Relaxed structures from a DFT study of W on Si's site near the interface of SiO2 on Si3N4

They can include metastable forms and reference structures, such as a clean host or a free molecule. Learned potentials proposed many of the starting structures, and made any amorphous part.

A periodic cell (H22N162O150Si193W, charge +1, net moment 1 μB), relaxed in HSE06:
528
Lattice="11.3 11.3 0 -11.3 11.3 0 0.0291 0.0511 25.4063" pbc="T T T"
Si 1.012 7.999 0.004
O 8.486 8.972 0.115
O -5 10.152 0.13
Si -4.458 8.625 0.244
O 6.299 10.171 0.153
O -2.249 5.87 0.341
Si 6.95 8.692 0.298
Si -8.08 9.734 0.296
Si 3.23 9.747 0.318
O -0.83 10.594 0.333
O 10.595 10.635 0.317
O -2.288 17.24 0.345
N 1.772 6.516 0.364
N -0.597 7.882 0.441
N 1.805 17.766 0.351
N -0.556 19.182 0.447
Si -1.69 2.24 0.668
Si -1.669 13.572 0.696
O 5.037 5.941 0.769
N -7.092 8.378 0.801
O 5.002 17.225 0.792
O -0.23 2.937 0.87
N 4.199 8.396 0.85
N 1.673 9.303 0.87
O -0.217 14.259 0.949
N 1.695 20.559 0.881
Si 1.115 1.986 0.985
N -7.524 11.155 1.071
N 3.781 11.164 1.092
Si 1.152 13.334 1.065
Si -5.134 16.105 1.057
Si 6.132 16.102 1.087
Si 3.494 3.886 1.21
N -2.992 3.099 1.3
Si -5.794 10.922 1.272
Si 5.513 10.942 1.297
N -3.005 14.418 1.289
Si 3.483 15.136 1.337
O 2.541 2.597 1.396
Si -1.291 6.607 1.413
Si -1.282 17.933 1.412
N -5.037 12.354 1.596
N 6.275 12.363 1.633
N -6.213 14.829 1.645
O 2.558 13.846 1.681
N 5.094 14.827 1.74
N -4.675 7.973 1.835
N -2.045 12.194 1.833
N 9.268 12.167 1.816
N 6.635 7.996 1.853
Si -0.692 11.149 1.893
Si 10.647 11.149 1.889
N -0.07 5.518 1.995
Si 1.542 6.148 2.003
N -0.097 16.816 2.004
Si 1.526 17.436 1.974
Si -3.537 12.918 2.069
Si 7.786 12.906 2.093
N 0.7 0.912 2.216
N 0.674 12.189 2.215
N 2.745 4.968 2.286
N 2.714 16.265 2.344
N -4.172 5.291 2.421
Si -6.269 8.431 2.377
Si 5.053 8.46 2.414
N -4.183 16.6 2.419
Si 1.302 9.221 2.585
Si 1.313 20.494 2.574
Si -5.801 13.482 2.679
Si 5.529 13.478 2.74
Si -3.248 3.905 2.807
N -0.321 9.782 2.848
N -6.1 10.075 2.79
N 5.213 10.099 2.817
Si -3.267 15.209 2.807
N -0.305 21.085 2.848
N -2.143 7.105 2.891
Si -7.554 11.036 2.864
Si 3.757 11.052 2.894
N -2.146 18.418 2.898
Si -3.905 6.93 2.954
H -1.029 9.064 2.952
Si -3.898 18.234 2.964
H -1.026 20.38 2.95
N 1.489 7.564 3.077
N 1.477 18.847 3.081
N -4.253 13.873 3.393
N 7.091 13.862 3.424
Si -0.297 4.618 3.453
H 3.608 6.958 3.491
N -8.917 10.197 3.504
N 2.388 10.2 3.51
Si -0.322 15.922 3.457
H 3.612 18.216 3.477
N -7.027 12.604 3.581
N 4.309 12.589 3.638
N 0.917 3.429 3.692
N -1.786 3.854 3.736
N -6.896 7.501 3.689
N 4.412 7.522 3.707
N 0.873 14.727 3.742
N -1.812 15.147 3.738
Si 0.725 1.703 3.823
Si 2.421 4.245 3.813
Si 0.708 12.997 3.832
Si 2.378 15.542 3.856
H -1.555 1.887 4.098
H -1.568 13.182 4.109
N -0.819 1.291 4.442
N -0.836 12.575 4.442
Si -1.639 6.712 4.532
Si -1.642 18.021 4.534
N -0.126 5.999 4.632
N -4.474 7.378 4.576
N 6.828 7.385 4.584
N -0.139 17.297 4.641
N 2.434 5.674 4.691
Si 1.354 6.921 4.729
N 2.415 16.971 4.733
Si 1.343 18.22 4.729
N -9.333 12.447 4.901
N 1.962 12.443 4.901
N 3.45 3.533 4.973
N 3.425 14.829 5.002
N -2.859 5.553 5.1
Si -9.403 10.72 5.097
Si 1.895 10.721 5.107
Si -7.77 13.168 5.092
Si 3.523 13.169 5.115
N -2.866 16.858 5.102
Si -6.058 7.207 5.159
Si 5.25 7.215 5.172
H -3.896 13.769 5.201
H 7.427 13.766 5.205
Si -2.26 4.023 5.459
Si -2.274 15.324 5.457
N 0.328 10.408 5.669
N 0.329 21.715 5.666
N -2.032 7.774 5.838
Si -1.017 11.604 5.778
Si 10.288 11.611 5.775
N -2.032 19.077 5.846
Si 3.311 4.994 5.944
Si -3.513 6.845 5.916
Si -3.51 18.149 5.924
N 4.868 5.671 6.016
N -3.241 14.011 5.951
N 8.075 14.013 5.962
Si 3.308 16.294 5.965
N 4.87 16.964 6.014
N 1.87 7.689 6.209
N -8.226 10.14 6.231
N 3.075 10.138 6.237
N 1.857 18.997 6.214
N -2.378 10.675 6.268
N 8.924 10.682 6.266
H -0.45 5.015 6.382
H -5.747 10.667 6.415
H 5.554 10.67 6.418
H -0.459 16.306 6.37
N -6.235 8.272 6.552
N 5.07 8.278 6.562
N -1.124 4.313 6.659
N -7.116 12.833 6.665
N 4.178 12.831 6.684
N -1.134 15.607 6.655
Si -7.944 8.522 6.797
Si 3.362 8.522 6.804
Si -2.006 9.079 6.889
Si -2.002 20.386 6.89
Si -7.018 11.129 6.962
Si 4.284 11.129 6.97
N -0.566 0.85 7.312
N 2.28 5.162 7.35
N -0.568 12.146 7.313
N -4.295 6.55 7.388
Si 0.352 10.634 7.378
N 2.283 16.47 7.373
Si -5.507 16.569 7.43
Si 5.795 16.568 7.427
N -4.297 17.851 7.394
Si 0.355 21.937 7.375
Si -3.83 13.785 7.545
Si 7.473 13.787 7.551
N -5.234 14.842 7.641
N 6.067 14.84 7.645
Si 1.838 6.785 7.741
N -3.605 9.155 7.729
N 7.697 9.16 7.73
Si -3.32 10.89 7.743
Si 7.982 10.895 7.742
Si 1.832 18.093 7.744
Si -4.972 8.13 7.847
Si 6.333 8.133 7.855
N -0.541 9.277 7.944
N -4.504 12.166 7.908
N 6.797 12.168 7.912
N -0.54 20.583 7.944
N -9.667 11.506 8.134
N 1.631 11.503 8.136
Si -6.618 13.843 8.078
Si 4.68 13.845 8.087
Si -1.042 3.792 8.248
Si -1.045 15.091 8.243
N 0.591 3.155 8.266
N 3.173 7.682 8.325
N 0.589 14.454 8.264
N 3.169 18.991 8.324
Si 0.535 1.491 8.408
Si 0.533 12.791 8.408
N -2.367 2.712 8.504
N -2.37 14.008 8.498
Si 1.964 4.061 8.619
Si 1.959 15.362 8.629
N -7.086 10.845 8.688
N 4.215 10.839 8.695
N 4.906 5.537 8.847
N 4.908 16.841 8.844
N 0.588 6.946 8.931
N -8.029 14.383 8.87
N 3.268 14.386 8.877
N 0.585 18.25 8.939
N -2.424 11.157 9.181
N 8.879 11.159 9.18
Si -5.636 11.667 9.228
Si 5.664 11.666 9.233
Si 0.242 8.599 9.295
Si 0.239 19.904 9.297
Si 4.307 7.011 9.443
Si -8.707 10.968 9.426
Si 2.592 10.966 9.428
Si 4.302 18.313 9.437
N -5.677 8.143 9.458
N 5.625 8.141 9.463
N -1.073 4.857 9.589
Si -1.891 12.753 9.575
Si 9.411 12.754 9.578
N -1.076 16.155 9.586
H -6.023 16.275 9.602
H 5.279 16.283 9.603
N -6.203 13.156 9.697
N 5.094 13.153 9.703
N 1.693 9.543 9.857
N 1.689 20.849 9.859
N -0.209 1.263 9.964
N -0.212 12.562 9.964
H -1.914 4.821 10.144
N 1.721 4.835 10.149
H -1.925 16.133 10.13
Si 0.254 5.738 10.198
N 1.71 16.129 10.159
Si 0.248 17.038 10.2
N -4.832 10.645 10.288
N 6.47 10.642 10.291
Si -7.733 13.594 10.407
Si 3.563 13.593 10.41
Si -3.248 11.176 10.671
Si 8.055 11.174 10.671
N -8.89 12.293 10.658
N 2.406 12.29 10.659
Si -5.426 9.135 10.838
Si 5.877 9.132 10.843
N -0.391 8.674 10.886
N -0.395 19.98 10.889
N 3.876 6.487 11.035
H -2.498 7.034 11.036
N -2.858 12.872 10.97
N 8.444 12.87 10.973
N 3.866 17.789 11.027
H -2.497 18.333 11.026
Si 2.935 5.018 11.343
Si 2.928 16.319 11.346
Si 0.654 0.855 11.365
Si 0.649 12.155 11.367
Si 1.177 9.206 11.457
Si 1.175 20.509 11.459
N -7.627 14.772 11.705
N 3.665 14.771 11.705
N -0.125 6.249 11.833
Si -1.324 7.533 11.765
N -0.129 17.551 11.835
Si -1.328 18.832 11.762
O -4.244 8.743 11.915
O 7.059 8.735 11.916
N -6.822 9.166 11.905
N 4.482 9.159 11.911
N -2.592 10.757 12.227
N 8.712 10.752 12.225
Si -7.533 7.634 12.31
Si 3.772 7.628 12.321
N -10.346 10.675 12.267
N 0.951 10.672 12.265
N 2.044 8.01 12.393
N 2.041 19.314 12.392
Si -2.218 12.47 12.483
Si 9.086 12.465 12.483
N -0.51 1.589 12.589
N -0.513 12.889 12.591
O 2.237 5.412 12.77
O 2.236 16.717 12.774
Si 1.159 6.612 12.925
O 5.596 16.035 12.934
Si 1.156 17.916 12.928
Si -3.857 9.936 12.996
Si 7.449 9.928 12.994
N -5.206 11.057 13.024
N 6.097 11.051 13.026
O -5.699 16.027 12.97
Si 4.524 14.826 13.248
N -1.69 8.159 13.317
Si -6.68 10.236 13.305
Si 4.62 10.232 13.306
Si -6.782 14.823 13.258
N -1.704 19.449 13.314
H -1.12 8.973 13.52
O -8.026 11.118 13.504
O 3.272 11.112 13.504
H -1.128 20.257 13.525
O -5.903 13.527 13.59
O 5.411 13.533 13.575
N -6.645 7.052 13.748
O -3.264 12.943 13.656
O 8.043 12.936 13.66
N 4.648 7.046 13.77
Si -9.586 10.747 13.786
Si 1.71 10.744 13.784
Si -5.295 5.96 13.908
O -3.848 6.749 13.886
Si -4.79 12.441 13.945
Si 6.513 12.44 13.941
O -3.859 18.028 13.944
Si -5.31 17.247 13.958
Si 0.115 1.877 14.13
Si 0.11 13.177 14.135
O 1.164 3.094 14.213
O 1.156 14.396 14.219
O 0.845 6.88 14.505
Si -2.894 7.938 14.513
O 0.839 18.192 14.506
Si -2.892 19.231 14.527
O 3.584 3.72 14.615
N -3.73 9.441 14.646
N 7.571 9.435 14.643
O -10.352 11.876 14.612
O 0.943 11.872 14.61
O 3.591 15.011 14.606
O 1.514 9.428 14.668
O 1.522 20.732 14.672
N -6.448 9.546 14.891
N 4.851 9.542 14.89
O -1.052 2.13 15.195
Si -6.781 7.919 15.238
O -1.064 13.421 15.198
O -5.106 5.162 15.317
Si 4.514 7.921 15.255
Si 2.232 3.29 15.426
Si 1.529 8.024 15.446
Si 2.237 14.593 15.423
O -5.162 16.455 15.381
O -4.899 11.83 15.46
O 6.398 11.83 15.455
Si 1.535 19.328 15.451
Si -5.015 10.194 15.626
Si 6.288 10.192 15.612
O 3.044 7.642 15.843
O 3.051 18.933 15.825
O -2.199 7.758 15.959
O -2.17 19.074 15.961
O -5.669 7.399 16.327
O -8.889 13.185 16.268
O 2.394 13.182 16.263
O 5.617 7.403 16.357
O 1.526 4.372 16.465
O 1.559 15.693 16.456
Si -4.977 5.967 16.707
Si -1.065 1.974 16.793
O -0.809 5.795 16.828
Si -1.064 13.296 16.8
O -0.778 17.106 16.833
Si -4.973 17.282 16.754
O 0.802 8.242 16.866
O 0.826 19.556 16.876
Si -2.016 6.787 17.231
O -5.163 9.985 17.243
O 6.149 9.962 17.22
O 8.745 12.836 17.156
O -2.566 12.925 17.195
Si -1.985 18.096 17.23
O 0.084 0.964 17.287
O -3.488 6.095 17.336
O 0.062 12.252 17.283
O -3.46 17.405 17.319
Si 0.194 4.663 17.385
Si -9.611 12.203 17.393
Si 1.67 12.196 17.382
Si 0.237 15.98 17.392
O -0.73 3.361 17.515
O -9.327 10.585 17.511
O 1.95 10.571 17.495
O -0.68 14.673 17.506
O 5.465 16.417 17.737
O -5.775 16.484 17.875
Si 1.197 9.246 18.085
Si 1.221 20.553 18.103
O -6.615 14.112 18.394
O 4.673 14.087 18.38
Si 7.96 13.069 18.535
Si -5.463 10.785 18.626
Si 5.818 10.758 18.593
Si -3.324 13.108 18.596
O 7.268 14.533 18.587
O -1.651 7.502 18.657
O -0.218 9.687 18.741
O 4.367 11.454 18.749
O -4.453 12.008 18.718
O 6.822 11.985 18.7
O 2.252 12.86 18.744
O -4.032 14.564 18.729
Si 5.796 15.201 18.729
O -1.634 18.807 18.659
O -0.202 20.992 18.75
O -6.91 11.491 18.808
O -9.036 12.884 18.755
Si -5.511 15.218 18.823
O 0.563 5.089 18.893
O 0.608 16.39 18.896
Si 3.82 12.934 19.13
O 2.058 8.362 19.182
Si -7.474 12.969 19.154
O 2.098 19.692 19.189
Si -1.334 8.833 19.543
Si -1.329 20.141 19.544
O -2.235 12.773 19.734
O 9.035 12.756 19.694
O -2.741 9.572 19.787
O 8.546 9.568 19.753
O -5.263 9.844 19.938
O 6.008 9.799 19.893
O 5.739 15.921 20.167
O 3.839 17.87 20.229
O 3.797 6.532 20.251
O -5.7 15.835 20.309
Si 0.672 4.95 20.486
Si 2.462 7.445 20.462
Si 0.748 16.264 20.495
Si 2.502 18.771 20.478
O 1.773 3.796 20.749
O 3.921 13.392 20.675
O -7.393 13.476 20.697
O 1.848 15.105 20.732
Si 7.339 9.811 20.816
Si -3.934 9.835 20.865
O 1.315 17.736 20.924
O 1.278 6.407 20.952
O -0.702 8.725 21.053
Si 4.842 16.904 21.081
O -0.732 20.047 21.064
Si 4.769 5.606 21.173
Si 8.893 12.261 21.226
O -0.705 4.514 21.278
Si -2.325 12.274 21.267
O -0.638 15.832 21.28
Si 3.054 3.239 21.545
O -3.629 11.311 21.517
O 7.597 11.292 21.467
Si 3.142 14.531 21.511
O -1.061 11.337 21.648
O 10.161 11.349 21.64
O 2.854 8.428 21.703
O 2.852 19.774 21.714
O -5.495 6.514 21.98
O -4.027 8.695 22.013
O 7.245 8.673 21.966
O 8.802 13.702 21.98
O 4.004 15.828 21.962
O 3.807 4.612 22.105
O 5.759 6.505 22.055
O -2.327 13.694 22.051
Si -0.505 21.254 22.15
Si -0.483 9.921 22.15
Si -1.364 3.487 22.399
O 1.093 10.192 22.439
O 1.074 21.568 22.377
Si -1.241 14.842 22.454
O -0.167 2.477 22.823
O -8.737 13.691 22.811
O 2.672 13.751 22.822
Si -4.484 7.385 22.876
Si 6.834 7.396 22.883
Si -9.139 9.216 22.959
Si 2.199 9.157 22.968
O 0 13.971 22.987
O -3.187 17.767 23.237
O -3.202 6.466 23.281
O -1.158 9.402 23.518
O -1.194 20.754 23.523
Si 1.203 2.662 23.602
O -1.986 4.28 23.671
Si 1.415 14.232 23.681
O -1.939 15.628 23.693
O 1.178 4.332 23.83
O 1.365 7.977 23.794
O 1.457 15.908 23.757
O 1.269 19.448 23.797
O 3.858 6.788 23.97
O 3.674 17.838 24.009
O -8.1 9.84 24.051
O 3.207 9.792 24.07
W 2.42 5.649 24.251
Si -2.963 5.336 24.43
N -5.189 7.776 24.388
N 6.25 7.83 24.442
Si -2.937 16.67 24.419
Si 2.545 16.794 24.587
H -1.76 13.135 24.732
H 9.475 13.106 24.708
O 1.304 1.634 24.834
O 1.497 13.183 24.914
O 3.456 4.348 25.031
O -4.371 4.758 25.027
O -4.353 16.076 24.992
Si -6.597 7.161 25.132
Si -1.377 9.278 25.106
Si -1.279 20.612 25.123
Si 4.843 7.258 25.196
O 3.361 15.532 25.194
O -2.881 8.873 25.361
Si 1.094 19.284 25.388
